B3LYP-D4/C-PCM run on third intermediate in the aqueous cleavage of the Si-Si bond of SiHF2-SiH3 (a cluster model of silicon) by NH2O⁻, 3 further explicit waters, etchant at 1 mol/L, associative path; at this point: adduct finished: distance between the central Si and the leaving Si = 2.403 angstrom
DD-PBE0 on HSE06 geometries run on monoclinic zirconium dioxide, point defect Cr_{Zr}, charge 0, spin 1, about C1 symmetry, nucleus: Cr with 6 O at 1.79 to 2.33 Å, part of the defect and with the most spin finished: site spin magnetisation (Voronoi-cell integration) = 2.040 electrons
r2SCAN-D4/SMD//B3LYP-D4 with 12 explicit outer waters run on the aqueous equilibrium [Co(C2H7O7P2)(H2O)4]²⁺ ⇌ [Co(C2H6O7P2)(H2O)4]⁺ + H⁺, ligand, in any protonation state: 1-hydroxyethane-1,1-diphosphonate (remark: the same calculation in ωB97M-V/SMD missed its lab check; the method's mean absolute error on like measurements is 2.6 log units; a species may have a lower form) finished: negative base-10 logarithm of the acid dissociation constant at 25 °C = -1.5
rev-vdW-DF2//r2SCAN+rVV10 run on (110) MgF2, ligand transfer F* + Ga(NMe2)3 → NMe2* + GaF(NMe2)2, which hands NMe2 to a top Mg atom (originally bonded to 5 F), 1.58 nm² supercell (remark: r2SCAN+rVV10 missed its lab check on barriers; a higher saddle may lie on the way; a lower path may exist) finished: barrier height measured from the adsorbed state = 1.82 eV, saddle-point energy relative to the separated reactants = -0.04 eV, reverse reaction barrier with the products still adsorbed = 0.09 eV, effective barrier including desorption, defined as the largest rise from any state to a later state = 3.60 eV
LAK on r2SCAN geometries run on a-InGaZnO (In:Ga:Zn = 1:2:1), In atom (bonded to 4 O; to 5 O without the defect; 2.88 Å from the defect) at an O vacancy holding two H (charge +2; as one H on metal and a hydroxyl; the missing O was bonded to 1 In, 1 Ga and 1 Zn; nearest metals Zn at 1.9 Å, Ga at 2.1 Å, In at 2.9 Å, Ga at 3.3 Å and Ga at 3.3 Å) (remark: such values missed their lab check, which had only other elements; a learned potential made the glass; the sign means little, as η is near 1) finished: C_Q(¹¹⁵In) = 192 MHz
HSE06 on r2SCAN geometries run on amorphous indium zinc oxide with an atomic In:Zn ratio of 1:2, In atom (bonded to 6 O at 2.13 to 2.26 Å), non-defective cell, melt-quench realization 3 (remark: such values missed their lab check, which had only other elements; a learned potential made the glass) finished: C_Q(¹¹⁵In) = -124 MHz
r2SCAN (VASP) run on Au (Fm-3m), Y on Au's site at the coherent twin boundary on (111), relative to its site in the bulk (remark: not checked against measurements) finished: E_seg (hexagonal stacking, 0.0 Å from the fault midplane) = -0.011 eV, E_site at d = 2.4 Å from the fault center (cubic layer) = -0.026 eV, E_site at d = 4.8 Å from the fault center (cubic layer) = -0.006 eV
harmonic transition-state theory on RPBE//rev-vdW-DF2 run on reaction Al(CH3)BrCl* → Al(CH3)Br* + Cl* on Al-terminated D023-ZrAl3(110) finished: log10(k_1/s⁻¹), forward step, T = 200 °C = 11.2, log10(k_1/s⁻¹), forward step, T = 300 °C = 11.4, log10(k_1/s⁻¹), forward step, T = 400 °C = 11.6, log₁₀(k_−1/s⁻¹), reverse step, per site with θ = 1 for each reacting adsorbate, T = 300 °C = 10.5, log10 of the reaction probability per gas-surface collision at 300 °C = 0.0
PBEsol run on manganese diffusion along the CSL heterointerface of Cu(111) and Al-terminated α-phase Al2O3(0001), 13:4 heterointerface supercell, azimuthal angle 13.9°, misfit strain of -4.2% and -4.2% accommodated in Al2O3 (remark: the same calculation in r2SCAN missed its lab check; an idealized interface; the cell's two interfaces act on each other across the thin layer) finished: migration energy of the Mn–vacancy pair on Cu sites along [-101] = 1.65 eV, migration energy of the Mn–vacancy pair on Cu sites along [1-21] = 1.65 eV, Mn interstitial/interstitialcy migration energy, [-101] direction = 1.25 eV, Mn interstitial/interstitialcy migration energy, [1-21] direction = 1.25 eV
RPBE run on gallium at the Σ9 (114)[1-10] symmetric tilt grain boundary in bcc molybdenum, 1 solute atom per 0.84 nm² (remark: the same calculation in r2SCAN missed its lab check) finished: min E_seg vs. substitutional solute in bulk Mo (E_seg < 0: segregation favored) = -0.66 eV
r2SCAN on r2SCAN+rVV10 geometries run on hydroxylated hexagonal La2O3(0001), with 10.0 OH per nm², C atom (bonded to 3 F and C; one of 2 alike) of intact adsorbed hexafluoroacetylacetone (enol), coverage 0.83 per nm² (remark: one of several forms of this termination; the surface is metastable, as it has a lower form; a bond of the surface opens) finished: Bader effective charge of carbon in the ground state = 1.78 e, full span of initial-state C 1s XPS shifts within the set of like atoms (highest − lowest) = 0.28 eV
r2SCAN-D4/SMD//B3LYP-D4 with no outer waters run on aqueous conversion of [Ge(H3SiO4)2(OH)3]⁻ (trigonal bipyramidal, singlet, ligand bound by 2 O, protonated at O ×6) to [Ge(H2SiO4)(H3SiO4)(OH)2]⁻ (tetrahedral, singlet, ligand bound by 2 O, protonated at O ×5), balanced by liquid water; ligand, in any protonation state: silicate (remark: not checked against measurements) finished: change in standard Gibbs free energy at 25 °C = 6.1 kJ/mol
DD-r2SCAN run on 4H-SiC (P63mc), Cl on C's site next to interstitial H, on the hexagonal site of C, net spin 0 μB at charge 0 and 1 μB at charge -1 (remark: depends on the cell's size) finished: (0/-1) defect level above the top of the valence band = 3.09 eV, (0/-1) defect level below the bottom of the conduction band = 0.42 eV
r2SCAN+rVV10 run on a shorted capacitor of polar (Pca21) Hf0.5Zr0.5O2 (001) between Si-ended CoSi2(001) electrodes, 8 cation planes thick, ordered alloy, fluorite-type CoSi2 strained to fit the film, abrupt single-domain model, polarization counted from cubic fluorite, with 1/2 O added for each outermost cation at its top interface, polarized away from the top interface (remark: the same calculation in HSE06 missed its lab check; the electrode is strained by up to 5.1%) finished: electron Schottky barrier height with polarization pointing away from the interface = 2.57 eV, electron Schottky barrier height with polarization pointing toward the interface = 1.69 eV, p-type Schottky barrier with polarisation pointing away from the interface = 2.02 eV, hole SBH at the interface on the head side of the polarization vector = 2.89 eV
DD-r2SCAN run on tetragonal STO (No. 140), point defect Pd_{Ti}, μ_tot(q = 0) = 0 μB, μ_tot(q = -1) = 1 μB (remark: depends on the cell's size; may include a distortion of the host itself; such barriers missed their lab check, and real ones can be far lower) finished: nonradiative electron capture barrier in the Marcus approximation, charge state 0 before capture = 0.00 eV, E_b,p (classical, CC diagram, q = -1 before capture) = 0.37 eV, Marcus activation energy for hole capture by the defect in charge state -1 = 0.29 eV
LAK on r2SCAN geometries run on amorphous InGaZnO4 cooled from the melt at 3 K/ps, Ga atom (bonded to 5 O; 3.66 Å from the defect) at an O vacancy holding one H (charge -1; as H on metal; the missing O was bonded to 2 Ga and 2 Zn; nearest metals Ga at 1.6 Å, Zn at 1.7 Å, Zn at 2.0 Å, Ga at 2.5 Å and Zn at 3.4 Å) (remark: such values missed their lab check; a learned potential made the glass; it may ionize in a larger cell; metals trap two of the electrons, and in HSE06 such forms are almost never as stable as charge +1) finished: ⁷¹Ga C_Q = 5.9 MHz